Computed values

Calculations on a Si vacancy with added 3 H near the interface of SiO2 on Si0.75Ge0.25(001) strained to Si (3.5 Å into the Si0.75Ge0.25 from interface 1) with hybrid DFT (HSE06) (remark: one site in one model; a nearby site is lower; a lower state of another sort isn't counted; includes a wider rearrangement of the stack; not checked against measurements) yield a binding energy (positive if bound) relative to 3 separate atoms of interstitial H 8.3 Å into the Si0.75Ge0.25 (Fermi level at the VBM of Si0.75Ge0.25) of 5.53 eV and a binding energy (positive if bound) relative to 3 separate atoms of interstitial H 8.3 Å into the Si0.75Ge0.25 (Fermi level at mid-gap of Si0.75Ge0.25) of 6.86 eV.